We ran WC on AgOY3 [P4/mbm] and found that its N(E) within ~0.2 eV of E_F is 0.758 states/eV per atom.
When Ge3SSe3Te2 [P3m1] is calculated with HSE06+D3(BJ), the N(E) within ~0.2 eV of E_F is 0.336 states/eV per atom.
We ran SG4 on Br2La2P [P-3m1] and found that its N(E) within ~0.2 eV of E_F is 0.354 states/eV per atom.
When Hf3S3Se2Te [P3m1] is calculated with r²SCAN+rVV10, the N(E) within ~0.2 eV of E_F is 0.178 states/eV per atom.
We ran DFT-LDA on MoNTa [P4/nmm] (uniaxially strained by -1% along [001]) and found that its N(E) within ~0.2 eV of E_F is 0.274 states/eV per atom.
We ran DFT (PBEsol) on rutile NbO2 and found that its N(E) within ~0.2 eV of E_F is 0.504 states/eV per atom.
We ran r2SCAN meta-GGA on CCdHf3 [Cmcm] (lattice fixed to that of Hf3AlC) and found that its N(E) within ~0.2 eV of E_F is 0.479 states/eV per atom.
When Ag2Si3 [P-3m1] (on the lattice of Pt2Si3) is calculated with r2SCAN meta-GGA, the N(E) within ~0.2 eV of E_F is 0.372 states/eV per atom.